Relaxed structures from a DFT study of interstitial H near the interface of Al2O3 on Ge(001)

They can include metastable forms and reference structures, such as a clean host or a free molecule. Learned potentials proposed many of the starting structures, and made any amorphous part.

A periodic cell (Al52Ge96H5O90, charge +1), relaxed in r2SCAN:
243
Lattice="11.3521 0 0 0 11.3521 0 0.9681 0.4424 29.8057" pbc="T T T"
O 8.525 8.669 0.08
Ge 2.133 2 0.409
Ge 5.104 10.547 0.518
Ge 7.516 1.468 0.779
Ge 10.649 4.861 0.767
Ge 1.239 6.433 0.827
Ge 7.479 7.361 0.863
Ge 9.907 9.63 0.859
Ge 3.427 0.393 1.875
Ge 0.388 3.029 1.912
Ge 6.004 3.114 1.975
Ge 3.322 5.517 1.994
Ge 0.365 8.438 2.086
Ge 5.876 8.746 2.055
Ge 8.923 5.834 2.159
Ge 8.856 11.383 2.24
Ge 1.841 10.151 3.21
Ge 10.372 1.545 3.398
Ge 4.483 7.204 3.394
Ge 4.713 1.663 3.494
Ge 1.808 4.321 3.491
Ge 7.437 4.405 3.469
Ge 10.265 7.249 3.636
Ge 7.387 9.995 3.572
Ge 0.442 0.127 4.806
Ge 8.911 2.961 4.841
Ge 6.015 5.875 4.845
Ge 3.136 8.705 4.794
Ge 6.025 0.144 4.926
Ge 3.208 2.949 4.936
Ge 0.358 5.754 4.914
Ge 8.838 8.652 5.011
Ge 1.79 1.527 6.32
Ge 7.476 1.563 6.29
Ge 4.617 4.431 6.279
Ge 10.285 4.365 6.314
Ge 1.75 7.258 6.26
Ge 4.566 10.071 6.272
Ge 10.314 10.116 6.276
Ge 7.407 7.219 6.356
Ge 8.89 0.156 7.722
Ge 0.345 2.953 7.718
Ge 6.027 2.991 7.693
Ge 3.182 5.84 7.687
Ge 8.856 5.788 7.72
Ge 0.322 8.649 7.702
Ge 5.986 8.673 7.715
Ge 3.19 11.464 7.732
Ge 4.609 1.555 9.126
Ge 1.757 4.407 9.114
Ge 7.447 4.381 9.124
Ge 10.252 7.228 9.139
Ge 4.574 7.254 9.116
Ge 1.742 10.062 9.106
Ge 7.429 10.085 9.12
Ge 10.28 1.571 9.15
Ge 3.139 2.945 10.533
Ge 6.019 5.828 10.481
Ge 3.132 8.645 10.518
Ge 0.356 11.492 10.52
Ge 6.046 0.17 10.566
Ge 8.837 2.968 10.559
Ge 11.689 5.816 10.56
Ge 8.818 8.65 10.552
Ge 4.594 4.402 11.839
Ge 4.538 10.087 11.883
Ge 10.256 10.12 11.898
Ge 1.719 1.528 12.013
Ge 7.466 1.57 12.037
Ge 10.282 4.352 11.962
Ge 7.375 7.218 11.966
Ge 1.725 7.278 11.987
Ge 5.957 3.046 13.326
Ge 3.197 5.781 13.263
Ge 8.851 5.784 13.332
Ge 5.888 8.673 13.311
Ge 11.641 8.77 13.361
Ge 3.163 11.435 13.403
Ge 8.976 11.519 13.428
Ge 11.576 2.865 13.463
Ge 1.819 4.317 14.638
Ge 7.371 10.099 14.602
Ge 4.663 1.498 14.738
Ge 10.205 7.313 14.691
Ge 7.468 4.338 14.781
Ge 4.481 7.219 14.756
Ge 1.647 10.166 14.918
Ge 10.135 1.641 15.152
Ge 11.772 5.879 15.825
Ge 6.466 0.499 15.983
Ge 6.261 6.064 15.983
Ge 8.563 8.583 16.027
Ge 3.109 2.795 16.106
Ge 2.769 8.364 16.146
Ge 7.928 2.491 16.374
Ge 0.561 0.449 16.563
O 7.459 7.252 16.672
O 1.496 7.06 16.821
H 11.044 5.187 16.991
O 1.756 1.921 17.086
O 6.361 3.151 17.372
O 9.093 9.517 17.378
H 5.97 11.526 17.38
O 3.556 9.145 17.462
O 3.57 3.557 17.647
O 5.766 5.855 17.711
O 8.687 2.335 18.057
O 11.688 11.018 18.085
O 6.458 9.171 18.181
Al 5.227 4.233 18.387
Al 6.585 7.361 18.52
Al 1.81 3.15 18.563
Al 0.974 6.758 18.577
Al 4.765 9.188 18.669
O 1.661 5.086 18.798
Al 7.023 2.42 18.968
O 11.379 3.06 18.987
Al 8.323 9.388 18.976
O 5.742 1.295 19.216
O 1.242 8.329 19.181
O 10.729 6.212 19.326
O 8.117 7.59 19.374
Al 11.67 9.783 19.366
Al 9.837 2.222 19.538
O 5.041 7.686 19.552
O 6.59 3.958 19.739
O 4.338 4.772 19.82
O 10.036 9.18 19.828
O 4.424 10.405 19.905
Al 11.163 4.581 20.034
O 7.673 10.662 20.043
O 2.457 3.011 20.219
Al 5.989 11.298 20.196
O 8.077 1.887 20.335
Al 2.679 4.925 20.318
Al 9.762 7.449 20.298
O 10.214 0.708 20.58
O 9.73 3.741 20.692
O 1.319 10.7 20.687
O 2.926 6.582 21.049
Al 5.582 4.423 21.13
Al 3.059 10.485 21.055
Al 4.493 7.498 21.231
O 1.03 4.973 21.278
Al 8.493 0.325 21.352
Al 11.579 0.428 21.649
Al 8.348 3.125 21.59
O 5.617 6.126 21.681
O 11.154 7.413 21.714
O 8.75 6.984 21.781
Al 2.678 2.394 21.864
Al 1.375 6.627 21.904
O 3.405 0.657 22.003
O 3.474 8.998 21.97
O 6.221 11.519 21.976
O 4.515 3.304 22.064
O 6.209 8.522 22.091
Al 7.043 6.987 22.232
O 0.927 1.883 22.32
O 7.197 4.181 22.361
O 8.678 1.684 22.598
O 8.454 10.354 22.683
Al 4.866 0.604 23.032
Al 10.002 7.127 23.018
Al 6.718 9.876 23.094
O 11.218 10.885 23.158
O 2.529 3.235 23.511
O 1.74 6.689 23.566
Al 3.808 9.078 23.717
Al 4.25 3.457 23.808
O 7.354 6.436 23.894
O 5.066 10.388 23.862
Al 0.844 2.661 24.032
Al 9.698 10.269 23.982
Al 7.087 4.581 24.106
O 10.368 5.8 24.161
O 9.908 8.456 24.18
O 4.819 1.828 24.305
Al 8.767 1.849 24.308
O 10.238 2.86 24.4
O 4.402 7.622 24.356
O 5.269 4.747 24.563
O 2.543 10.004 24.625
Al 1 10.902 24.552
O 7.311 2.799 24.732
Al 12.101 5.932 24.671
O 7.116 9.116 24.822
O 8.971 11.586 25.027
O 1.271 1.217 25.066
O 12.109 4.24 25.155
Al 9.96 4.396 25.323
Al 7.66 7.464 25.288
Al 4.849 6.349 25.379
O 8.206 4.792 25.607
O 11.168 10.06 25.581
Al 10.659 8.257 25.922
Al 5.187 1.367 25.993
O 11.959 6.992 26.086
O 6.551 11.643 26.202
Al 6.425 9.891 26.299
Al 3.21 10.119 26.339
O 3.715 0.535 26.438
O 6.328 6.881 26.365
O 8.998 7.612 26.423
Al 7.352 3.444 26.495
O 2.681 3.096 26.585
O 3.676 5.895 26.639
Al 2.097 1.419 26.771
Al 8.352 11.673 26.774
O 5.653 2.809 26.941
Al 12.154 3.799 26.922
O 2.691 8.49 26.938
O 10.363 3.994 27.018
O 4.87 9.478 26.986
O 8.404 2.147 27.059
Al 2.048 6.845 27.225
O 1.684 10.939 27.218
O 7.898 9.919 27.369
Al 11.247 10.553 27.438
O 11.909 2.147 27.528
Al 3.251 4.413 27.529
O 10.691 8.882 27.648
O 9.961 11.727 27.591
Al 10.096 2.248 27.805
O 1.621 5.118 27.783
Al 6.669 6.443 28.044
Al 8.969 8.621 27.977
O 6.746 4.678 28.067
Al 3.898 8.514 28.308
Ge 5.838 3.177 28.828
O 5.266 7.312 28.84
O 2.647 7.22 28.945
O 8 7.338 28.905
O 2.647 1.286 28.961
H 5.641 10.487 28.966
Al 2.185 10.954 28.985
O 3.951 3.764 29.069
H 11.005 5.041 29.212
O 11.805 10.718 29.299
O 3.371 9.806 29.377
O 9.651 2.58 29.496
H 4.934 6.844 29.631
O 7.465 0.663 29.793

A periodic cell (Al52Ge96H5O90, charge -1), relaxed in r2SCAN:
243
Lattice="11.3521 0 0 0 11.3521 0 0.9681 0.4424 29.8057" pbc="T T T"
O 6.543 0.185 0.006
O 8.518 8.665 0.092
Ge 2.13 2.001 0.426
Ge 5.139 10.556 0.545
Ge 7.508 1.505 0.828
Ge 10.638 4.92 0.794
Ge 1.199 6.504 0.89
Ge 7.468 7.367 0.901
Ge 9.882 9.672 0.9
Ge 5.963 3.238 1.765
Ge 3.45 0.41 1.896
Ge 0.375 3.058 1.915
Ge 3.289 5.559 1.862
Ge 0.297 8.47 2.071
Ge 5.869 8.755 2.098
Ge 8.836 0.073 2.224
Ge 8.898 5.831 2.203
Ge 1.835 10.154 3.21
Ge 10.376 1.553 3.407
Ge 4.796 1.746 3.425
Ge 7.404 4.345 3.444
Ge 1.841 4.362 3.444
Ge 4.432 7.192 3.38
Ge 7.41 10.009 3.585
Ge 10.259 7.256 3.654
Ge 0.458 0.155 4.792
Ge 8.914 2.991 4.834
Ge 6.007 5.864 4.8
Ge 3.161 8.722 4.789
Ge 6.021 0.181 4.881
Ge 3.242 2.976 4.875
Ge 0.382 5.754 4.888
Ge 8.839 8.659 5.017
Ge 1.755 7.278 6.247
Ge 1.825 1.559 6.289
Ge 7.48 1.575 6.276
Ge 4.618 4.449 6.267
Ge 10.303 4.379 6.303
Ge 7.396 7.21 6.331
Ge 4.583 10.107 6.257
Ge 10.322 10.137 6.269
Ge 3.206 0.139 7.716
Ge 8.893 0.176 7.707
Ge 0.368 2.973 7.697
Ge 6.031 3.006 7.673
Ge 8.862 5.797 7.7
Ge 3.184 5.859 7.673
Ge 0.327 8.665 7.685
Ge 5.991 8.687 7.688
Ge 4.618 1.576 9.121
Ge 10.296 1.588 9.131
Ge 1.769 4.423 9.111
Ge 7.455 4.39 9.111
Ge 10.255 7.241 9.126
Ge 4.585 7.27 9.101
Ge 1.756 10.078 9.088
Ge 7.436 10.095 9.105
Ge 3.148 2.961 10.531
Ge 8.851 2.979 10.545
Ge 0.342 5.83 10.549
Ge 6.03 5.842 10.466
Ge 3.141 8.661 10.505
Ge 8.825 8.662 10.541
Ge 0.367 11.507 10.504
Ge 6.056 0.183 10.553
Ge 4.607 4.419 11.836
Ge 4.547 10.1 11.877
Ge 10.268 10.133 11.888
Ge 1.724 1.541 12.009
Ge 7.478 1.582 12.027
Ge 10.288 4.367 11.958
Ge 7.383 7.23 11.96
Ge 1.735 7.291 11.979
Ge 5.971 3.061 13.321
Ge 3.207 5.796 13.261
Ge 8.854 5.795 13.331
Ge 5.897 8.684 13.305
Ge 11.651 8.783 13.356
Ge 3.172 11.451 13.399
Ge 8.986 11.528 13.421
Ge 11.582 2.878 13.462
Ge 1.829 4.327 14.64
Ge 7.381 10.11 14.601
Ge 4.675 1.513 14.736
Ge 10.214 7.325 14.69
Ge 7.481 4.342 14.791
Ge 4.496 7.229 14.76
Ge 1.663 10.175 14.92
Ge 10.148 1.639 15.155
Ge 11.783 5.892 15.825
Ge 6.479 0.515 15.979
Ge 6.272 6.071 15.99
Ge 8.572 8.594 16.031
Ge 3.121 2.806 16.111
Ge 2.786 8.374 16.151
Ge 7.966 2.488 16.375
Ge 0.577 0.448 16.57
O 7.467 7.263 16.686
O 1.506 7.07 16.834
H 11.059 5.2 16.996
O 1.77 1.927 17.101
O 6.38 3.156 17.389
O 9.101 9.52 17.39
H 5.983 11.519 17.369
O 3.564 9.146 17.481
O 3.585 3.562 17.659
O 5.779 5.862 17.724
O 8.706 2.333 18.077
O 11.707 11.018 18.099
O 6.469 9.177 18.202
Al 5.247 4.236 18.397
Al 6.598 7.365 18.529
Al 1.828 3.152 18.573
Al 0.985 6.759 18.584
Al 4.775 9.19 18.686
O 1.677 5.089 18.812
Al 7.041 2.423 18.979
O 11.395 3.061 19.006
Al 8.337 9.389 18.988
O 5.761 1.296 19.231
O 1.252 8.325 19.201
O 10.741 6.21 19.339
O 8.131 7.592 19.385
Al 11.686 9.785 19.38
Al 9.85 2.22 19.558
O 5.052 7.689 19.569
O 6.605 3.961 19.751
O 4.355 4.773 19.832
O 10.052 9.179 19.839
O 4.438 10.407 19.923
Al 11.177 4.58 20.05
O 7.691 10.663 20.059
O 2.473 3.013 20.233
Al 6.007 11.299 20.21
Al 2.696 4.927 20.332
Al 9.778 7.449 20.314
O 8.091 1.89 20.356
O 10.227 0.707 20.602
O 9.747 3.741 20.712
O 1.333 10.7 20.704
Al 5.601 4.423 21.145
O 2.943 6.581 21.072
Al 3.074 10.485 21.076
O 1.046 4.974 21.29
Al 4.511 7.502 21.254
Al 8.498 0.325 21.382
Al 8.366 3.122 21.616
Al 11.592 0.427 21.674
O 5.636 6.129 21.69
O 11.166 7.41 21.728
O 8.766 6.981 21.791
Al 2.693 2.396 21.881
Al 1.388 6.625 21.924
O 3.425 0.659 22.012
O 3.487 8.998 21.988
O 6.245 11.528 21.987
O 4.531 3.307 22.077
O 6.23 8.522 22.099
Al 7.06 6.986 22.249
O 0.944 1.885 22.334
O 7.213 4.188 22.369
O 8.693 1.683 22.623
O 8.471 10.348 22.706
Al 4.886 0.601 23.044
Al 10.014 7.123 23.038
Al 6.737 9.864 23.125
O 11.237 10.884 23.18
O 2.546 3.236 23.522
O 1.744 6.69 23.585
Al 3.817 9.075 23.741
Al 4.268 3.453 23.827
O 7.376 6.439 23.905
O 5.079 10.381 23.859
Al 9.719 10.268 24.016
Al 0.862 2.66 24.061
Al 7.1 4.581 24.122
O 10.382 5.792 24.17
O 9.919 8.45 24.195
O 4.831 1.82 24.312
Al 8.776 1.852 24.34
O 4.42 7.607 24.345
O 10.251 2.861 24.41
O 5.28 4.754 24.562
O 2.556 10.002 24.643
Al 1.013 10.902 24.589
O 7.321 2.81 24.731
Al 12.111 5.931 24.698
O 7.121 9.107 24.842
O 8.974 11.584 25.041
O 1.288 1.217 25.083
O 12.128 4.237 25.167
Al 9.966 4.393 25.342
Al 7.667 7.454 25.317
Al 4.851 6.348 25.4
O 8.216 4.796 25.615
O 11.163 10.058 25.593
Al 5.193 1.367 26.011
Al 10.659 8.255 25.952
O 11.956 6.988 26.109
O 6.557 11.637 26.211
Al 6.435 9.885 26.33
O 6.333 6.868 26.379
O 9.004 7.613 26.445
Al 3.219 10.112 26.374
O 3.723 0.529 26.45
Al 7.346 3.457 26.522
O 2.687 3.093 26.6
O 3.676 5.884 26.646
Al 2.111 1.417 26.82
Al 8.357 11.674 26.798
O 5.648 2.822 26.914
Al 12.163 3.796 26.942
O 2.703 8.472 26.931
O 8.419 2.152 27.04
O 10.375 4.001 27.028
O 4.877 9.463 26.988
O 1.686 10.931 27.228
Al 2.041 6.842 27.269
O 7.911 9.916 27.381
O 11.908 2.143 27.53
Al 11.25 10.553 27.478
Al 3.266 4.406 27.552
O 9.965 11.726 27.596
O 10.696 8.881 27.665
Al 10.098 2.246 27.837
O 1.632 5.108 27.801
Al 8.976 8.621 28.026
O 6.767 4.66 28.057
Al 6.67 6.428 28.071
Al 3.888 8.489 28.332
O 5.252 7.283 28.839
Ge 5.855 3.15 28.862
O 7.992 7.336 28.924
O 2.641 1.291 28.952
O 2.612 7.241 28.966
H 5.656 10.462 29.01
Al 2.179 10.957 29.01
O 3.972 3.75 29.077
H 10.984 5.085 29.244
O 11.802 10.722 29.312
O 3.38 9.816 29.357
O 9.671 2.562 29.509
H 4.945 6.814 29.653

A periodic cell (Al52Ge96H5O90, charge -1), relaxed in r2SCAN:
243
Lattice="11.3521 0 0 0 11.3521 0 0.9681 0.4424 29.8057" pbc="T T T"
H 4.213 7.106 0.047
O 8.371 8.922 0.029
Ge 2.112 1.923 0.529
Ge 4.444 4.298 0.512
Ge 5.143 10.513 0.485
Ge 7.51 1.427 0.712
Ge 10.626 4.865 0.774
Ge 1.107 6.55 0.819
Ge 9.752 9.672 0.788
Ge 6.783 6.522 0.906
Ge 3.408 0.266 1.897
Ge 0.34 3.002 1.925
Ge 6.049 2.991 1.928
Ge 6.101 8.687 1.898
Ge 3.092 5.759 2.046
Ge 0.183 8.493 2.014
Ge 8.853 5.876 2.074
Ge 8.829 0.064 2.195
Ge 1.753 10.099 3.203
Ge 4.532 7.343 3.34
Ge 10.31 1.557 3.414
Ge 7.443 4.393 3.424
Ge 4.672 1.608 3.472
Ge 1.764 4.289 3.49
Ge 7.388 10 3.538
Ge 10.204 7.222 3.602
Ge 0.393 0.127 4.78
Ge 8.837 2.948 4.844
Ge 5.968 5.856 4.764
Ge 3.088 8.685 4.776
Ge 6.007 0.126 4.889
Ge 3.205 2.944 4.908
Ge 0.33 5.757 4.876
Ge 8.815 8.649 4.975
Ge 4.534 10.066 6.239
Ge 1.765 1.521 6.287
Ge 7.436 1.533 6.296
Ge 4.602 4.435 6.254
Ge 10.251 4.364 6.278
Ge 1.721 7.238 6.254
Ge 7.372 7.201 6.299
Ge 10.287 10.1 6.266
Ge 8.867 0.139 7.71
Ge 0.317 2.954 7.682
Ge 6.004 2.989 7.673
Ge 3.163 5.829 7.669
Ge 8.829 5.788 7.685
Ge 0.302 8.641 7.684
Ge 5.959 8.658 7.673
Ge 3.17 11.462 7.704
Ge 4.587 1.554 9.109
Ge 10.265 1.562 9.129
Ge 1.737 4.396 9.095
Ge 7.433 4.374 9.104
Ge 4.561 7.244 9.097
Ge 10.227 7.221 9.121
Ge 1.729 10.054 9.089
Ge 7.405 10.064 9.1
Ge 6.031 0.162 10.543
Ge 3.118 2.937 10.52
Ge 8.829 2.962 10.54
Ge 6.012 5.825 10.463
Ge 11.672 5.809 10.54
Ge 3.123 8.641 10.501
Ge 8.801 8.641 10.541
Ge 0.345 11.489 10.503
Ge 4.585 4.397 11.823
Ge 4.531 10.08 11.874
Ge 10.247 10.114 11.887
Ge 1.707 1.52 12.008
Ge 7.457 1.562 12.019
Ge 10.272 4.346 11.955
Ge 7.366 7.208 11.963
Ge 1.718 7.271 11.972
Ge 5.954 3.043 13.312
Ge 3.193 5.778 13.255
Ge 8.845 5.777 13.33
Ge 5.886 8.669 13.306
Ge 11.64 8.765 13.353
Ge 3.16 11.432 13.396
Ge 8.969 11.513 13.42
Ge 11.571 2.862 13.462
Ge 1.819 4.313 14.64
Ge 7.37 10.091 14.606
Ge 4.667 1.494 14.73
Ge 10.208 7.307 14.689
Ge 7.467 4.325 14.783
Ge 4.486 7.211 14.757
Ge 1.655 10.156 14.919
Ge 10.138 1.627 15.156
Ge 11.778 5.879 15.833
Ge 6.467 0.495 15.984
Ge 6.27 6.06 15.989
Ge 8.57 8.576 16.032
Ge 3.12 2.792 16.105
Ge 2.785 8.36 16.155
Ge 7.946 2.475 16.378
Ge 0.578 0.437 16.569
O 7.475 7.239 16.681
O 1.502 7.059 16.836
H 11.054 5.185 17.001
O 1.778 1.91 17.095
O 6.384 3.142 17.382
O 9.107 9.5 17.388
H 5.959 11.514 17.374
O 3.581 9.125 17.476
O 3.589 3.552 17.651
O 5.777 5.852 17.72
O 8.71 2.323 18.07
O 11.717 10.996 18.089
O 6.478 9.152 18.199
Al 5.252 4.226 18.398
Al 6.601 7.346 18.546
Al 1.845 3.146 18.572
Al 0.996 6.757 18.595
Al 4.785 9.174 18.692
O 1.69 5.087 18.818
Al 7.054 2.417 18.985
O 11.413 3.056 18.985
Al 8.348 9.368 18.992
O 5.776 1.289 19.228
O 1.27 8.324 19.204
O 10.754 6.205 19.338
O 8.14 7.573 19.393
Al 11.695 9.78 19.389
Al 9.869 2.214 19.544
O 5.058 7.676 19.582
O 6.613 3.961 19.731
O 4.366 4.772 19.831
O 10.062 9.161 19.843
O 4.455 10.402 19.919
Al 11.202 4.574 20.04
O 7.703 10.655 20.047
O 2.489 3.005 20.228
Al 6.021 11.298 20.218
Al 2.711 4.92 20.343
Al 9.789 7.432 20.334
O 8.105 1.887 20.36
O 10.258 0.687 20.56
O 9.773 3.731 20.693
O 1.347 10.699 20.703
Al 5.627 4.42 21.139
O 2.959 6.565 21.104
Al 3.088 10.482 21.075
O 1.06 4.959 21.292
Al 4.529 7.495 21.276
Al 8.539 11.657 21.361
Al 8.415 3.11 21.625
Al 11.604 0.431 21.672
O 5.658 6.12 21.7
O 11.166 7.375 21.737
O 8.778 6.96 21.809
Al 2.709 2.383 21.876
Al 1.395 6.605 21.944
O 3.444 0.655 22.006
O 3.497 8.994 21.98
O 6.263 11.525 21.993
O 4.569 3.29 22.06
O 6.242 8.508 22.107
O 0.956 1.886 22.336
O 7.266 4.207 22.344
Al 7.077 6.975 22.277
O 8.823 1.658 22.588
O 8.489 10.326 22.682
Al 4.9 0.603 23.055
Al 10.025 7.085 23.067
Al 6.746 9.867 23.117
O 11.242 10.879 23.173
O 2.574 3.242 23.498
O 1.706 6.692 23.608
Al 3.82 9.077 23.735
Al 4.296 3.45 23.809
O 7.418 6.44 23.946
O 5.083 10.375 23.85
Al 9.733 10.224 23.999
Al 0.896 2.685 24.073
Al 7.117 4.585 24.105
O 10.373 5.757 24.232
O 9.941 8.424 24.202
O 4.828 1.822 24.312
Al 8.864 1.816 24.305
O 4.405 7.593 24.316
O 10.29 2.882 24.447
O 5.303 4.771 24.499
O 7.374 2.755 24.57
O 2.554 10.018 24.617
Al 1.005 10.91 24.588
Al 12.115 5.909 24.743
O 7.116 9.136 24.838
O 9 11.547 25.012
O 1.31 1.228 25.075
O 0.886 4.225 25.198
Al 9.926 4.387 25.414
Al 4.861 6.338 25.37
Al 7.679 7.5 25.351
O 11.184 10.037 25.601
O 8.142 4.703 25.694
Al 10.668 8.231 26.009
Al 5.164 1.457 26.056
O 11.985 6.949 26.165
O 6.556 11.711 26.201
Al 7.298 3.215 26.328
Al 6.411 9.956 26.308
Al 3.198 10.154 26.332
O 3.716 0.56 26.443
O 6.303 6.905 26.373
O 9.013 7.644 26.465
O 2.792 3.098 26.695
O 3.743 5.886 26.665
Al 2.133 1.444 26.803
O 5.649 2.968 26.807
Al 8.385 11.649 26.767
O 8.508 2.13 26.918
O 2.676 8.508 26.935
O 4.834 9.545 26.941
Al 0.933 3.838 26.984
O 10.459 4.046 27.059
O 1.687 10.962 27.223
Al 2.134 6.801 27.267
O 7.889 9.937 27.361
O 11.947 2.168 27.51
Al 11.255 10.544 27.477
O 9.989 11.737 27.572
Al 3.53 4.352 27.653
O 10.712 8.877 27.705
Al 10.147 2.262 27.776
O 1.801 5.085 27.885
Al 6.458 6.719 28.11
Al 8.973 8.687 28.16
Al 3.805 8.651 28.34
O 5.891 5.179 28.663
O 7.96 7.314 28.84
O 5.304 7.848 28.94
H 5.573 10.524 28.95
O 2.635 1.341 28.974
O 2.687 7.268 28.969
Al 2.124 11.035 29.008
H 11.041 5.019 29.199
O 11.772 10.805 29.306
O 9.619 2.6 29.433
O 3.939 3.752 29.421
O 3.293 9.896 29.433
O 7.326 0.787 29.674
